{"compound": "ordered PtSe₀.₁₂₅S₀.₈₇₅", "space_group": "P1", "method": "GFN1-xTB (tight binding)", "energy of mixing from PtS and PtSe in the P42/m structure [meV/atom]": 1.172}